Simulation summary

GGA-PBEsol run on tetragonal Na2KCsSeTe (P4mm, #99) finished: Voigt–Reuss–Hill shear modulus = 9.33 GPa, isotropic Young's modulus in the Voigt–Reuss–Hill (VRH) scheme = 23.96 GPa, second-order elastic constant C11 = 35.31 GPa, second-order elastic constant C12 = 7.30 GPa, second-order elastic constant C13 = 13.82 GPa, second-order elastic constant C33 = 26.11 GPa
r2SCAN+D3(BJ) run on monoclinic CuRbCl3 (C2/c, #15), neutral Li at an interstitial site, 40-atom host supercell finished: net spin magnetic moment per cell = 7 μB, maximum local spin moment = 0.574 μB
HSE12s run on FeCo5Ni12 (Cmmm) finished: density of states within about 0.4 eV of the Fermi energy = 0.301 states/eV per atom, degree of spin polarisation around EF = -23.00 %, maximum local spin moment = 3.487 μB
HSE run on tetragonal Sc3Y4 (I4/mmm, #139), (101) slab, thickness t = 6.8 Å finished: calculated bandgap = 0.0 eV
HSE run on orthorhombic CoZr2Sc (Pnma, #62), (100) slab, thickness t = 15.4 Å finished: calculated bandgap = 0.0 eV
PET-OMAD-S (machine-learned potential) run on Cu5Al (P-62m), (10-10) surface, 7.6 Å film finished: surface energy = 1.9 J m⁻²
GGA-PBEsol run on CsZnInCl6 (P312), neutral F interstitial, 27-atom cell finished: calculated max. energy gap near EF = 2.036 eV, calculated HOMO-LUMO gap = 0.755 eV
MACE-MPA-0 (machine-learned potential) run on Sc4TaN5 (Immm) finished: formation energy per atom = -1.9 eV per atom
HSE run on AlGeTe3, neutral Ge vacancy in a sheet, 40-atom host supercell (remark: doubtful) finished: net spin magnetic moment per cell = 2 μB
GGA-PBEsol run on Mg3La3Pt2Pd (P-62m) finished: compression modulus = 75 GPa
r²SCAN run on Hf3Fe2Cu (P4/mmm), (110) surface, 8.7 Å film finished: surface energy = 2.1 J m⁻²
GGA-PBEsol run on monoclinic AlGa3Mg2O8 (C2/m, #12), neutral Li at an interstitial site, 28-atom simulation cell, with respect to the elemental phases finished: E_f = 2.1 eV
r2SCAN+SOC run on tetragonal CuAgHf2 (P4mm, #99), neutral Hf vacancy (next to 4 Ag, 2 Cu and 8 Hf), 32-atom host supercell finished: density of states within about 0.4 eV of the Fermi energy = 0.575 states/eV per atom
GGA-PBEsol run on BaNi2Ge (R-3m) (remark: without LO-TO splitting) finished: ω_max(Γ) = 263 cm^-1
HSE12 run on orthorhombic CoTi (Cmcm, #63), (001) slab, thickness t = 7.9 Å (remark: doubtful: it includes the strain energy of another functional's geometry) finished: surface energy = 2.7 J m⁻²
GGA-PBEsol run on orthorhombic Co6Hf3B3Si2Ge (Fmm2, #42) (remark: doubtful: it relaxed to a cell whose proportions differ from the given one's by over 8%) finished: density of states within about 0.4 eV of the Fermi energy = 0.516 states/eV per atom, HfCo2BSi–HfCo2BGe mixing energy (I4mm endmembers as reference) = 2.552 meV/atom
r2SCAN+rVV10 run on Pd6Ge2As (P-62m), (10-10) surface, 17.8 Å film finished: surface energy = 1.7 J m⁻²
HSE run on tetragonal GeBi2Te4 (I-4m2, #119) (remark: doubtful: the k-points may have missed a band edge, or a crossing of bands) finished: calculated bandgap = 0.2 eV [measured: GeBi2Te4 (trigonal, R-3m): band gap 0.19 eV]
r²SCAN run on monoclinic Ag6YMg5 (P2/m, #10), (001) slab, thickness t = 21.3 Å finished: density of states within about 0.2 eV of the Fermi energy = 0.368 states/eV per atom
GGA-PBEsol run on orthorhombic RuB2, Li substituting for Ru, 1 in every 8 substituted finished: density of states within about 0.4 eV of the Fermi energy = 0.244 states/eV per atom
r²SCAN run on Sc2InN (Cmcm), (001) surface, 4.5 Å film finished: average nearest-neighbour interatomic distance = 2.388 Å, slab thickness between the outermost nuclei = 2.743 Å, smallest interatomic separation = 2.151 Å
GGA-PBEsol run on kesterite-type ZnCu2GeS4, Au substituting for Zn, 1 in every 4 substituted finished: energy of substitution = 1.9 eV
SevenNet-0 (machine-learned potential) run on La2PtSi2 (C2/m) finished: lowest q = 0 optical phonon frequency ν_opt (minus sign if imaginary) = 44.97 cm^-1
mTASK run on CdInSbSe, (11-20) film, about 9 Å thick (on the ordered crystal's own axes) finished: EA = 3.0 eV
GGA-PBEsol run on orthorhombic In3Ag5 (Cmmm, #65) finished: density of states within about 0.4 eV of the Fermi energy = 0.306 states/eV per atom
GGA-PBEsol run on monoclinic AuAg5Pd3Mn2 (Cm, #8) finished: total magnetic moment per atom = 0.8 μ_B/atom
WC run on orthorhombic BiInMg (Pnma, #62), (010) slab, thickness t = 10.0 Å finished: vacuum work function = 3.9 eV
r²SCAN run on tetragonal Hg2Rh (P4/mmm, #123), Zn substituting for Hg, 1 in every 16 substituted finished: unit-cell parameter a = 4.560 Å, c lattice constant = 3.023 Å, mean dopant–neighbour distance over the 10 closest atoms = 2.915 Å, atomic volume change ΔΩ/Ω0 = -1.339 %
HSE run on Lu2MnSe4 (I41/amd), Zr substituting for Lu, 1 in 8 (remark: doubtful: the moment doesn't fit the electron count, so bands are partly filled on this k-mesh) finished: calculated max. energy gap near EF = 1.190 eV, calculated HOMO-LUMO gap = 0.000 eV, net spin magnetic moment per cell = 19.5 μB, maximum local spin moment = 4.463 μB
HSE run on tetragonal SiGe (P-4m2, #115) finished: calculated max. energy gap near EF = 0.994 eV, calculated HOMO-LUMO gap = 0.994 eV [measured: Si0.5Ge0.5 (alloy, amorphous): optical gap 1.43 eV (film, hydrogenated a-Si,Ge:H, about 50 at.% Ge, magnetron sputtered, Tauc plot)]
optPBE-vdW run on triclinic Pb6TeSe3Br4 (P1, #1) (remark: doubtful: it includes the strain energy of another functional's geometry) finished: Pb3Te2Br2–Pb3Se2Br2 mixing energy (C2/m endmembers as reference) = 4.267 meV/atom
optPBE-vdW run on orthorhombic Ga3ZnAu4Ba2 (C222, #21), Al substituting for Ga (4-fold site), 1 in every 9 substituted finished: density of states within about 0.4 eV of the Fermi energy = 0.537 states/eV per atom